Computed values

Calculations on the F–F pair (neutral atoms, isolated) (CM-frame energies, classical scattering off the repulsive wall of the lowest electronic state found) with scalar-relativistic ωB97M-V (remark: not checked against measurements) yield a momentum-transfer cross section (at 100 eV) of 1.42 Å², a momentum-transfer cross section (at 300 eV) of 0.804 Å², a momentum-transfer cross section (at 1000 eV) of 0.354 Å² and a momentum-transfer cross section (at 3000 eV) of 0.128 Å².
With scalar-relativistic LDA, we obtain for a pair of neutral C and F atoms in vacuum (CM-frame energies, classical scattering off the repulsive wall of the lowest electronic state found) (remark: not checked against measurements) a momentum-transfer cross section (at 100 eV) of 1.16 Å², a momentum-transfer cross section (at 300 eV) of 0.655 Å², a momentum-transfer cross section (at 1000 eV) of 0.256 Å² and a momentum-transfer cross section (at 3000 eV) of 0.0850 Å².
With scalar-relativistic MP2, we obtain for a pair of neutral He and La atoms in vacuum (CM-frame energies, classical scattering off the repulsive wall of the lowest electronic state found) (remark: not checked against measurements) a momentum-transfer cross section (at 100 eV) of 1.98 Å², a momentum-transfer cross section (at 300 eV) of 0.997 Å², a momentum-transfer cross section (at 1000 eV) of 0.394 Å² and a momentum-transfer cross section (at 3000 eV) of 0.148 Å².
With scalar-relativistic r²SCAN, we obtain for an isolated pair of neutral Rb and Bi atoms (lowest electronic state found, classical scattering by the repulsive part of the potential, by centre-of-mass energy) (remark: not checked against measurements) a momentum-transfer cross section (at 100 eV) of 5.89 Å², a momentum-transfer cross section (at 300 eV) of 3.66 Å², a momentum-transfer cross section (at 1000 eV) of 2.05 Å² and a momentum-transfer cross section (at 3000 eV) of 1.11 Å².